Calculated properties

We ran PET-OMAD-S (machine-learned potential) on cubic CaTiO3 (pressure: 3 GPa) (remark: without LO-TO splitting) and found that its highest optical phonon frequency at Γ is 596 cm^-1.